Simulation summary

Formula; Symmetry; System; Functional; Remark; Result
HfSn3S8; Pm; Nb substituting for Sn (site 2 of 3), 1 in 6; r2SCAN+D3(BJ); -; calculated energy gap between occupied and unoccupied states 0.000 eV
W₂Fe₃Al₂; R3m; -; CAM-B3LYP; doubtful; "calculated largest energy gap near the Fermi level 2.714 eV; calculated energy gap between occupied and unoccupied states 2.714 eV"
La₃NiSi₃; Imm2; -; hybrid DFT (HSE06); doubtful: it includes the strain energy of another functional's geometry; ΔE_f -0.80 eV/atom
FePd₂Cu; P4/mmm; -; DFT (PBEsol); -; magnetic moment 0.87 μ_B/atom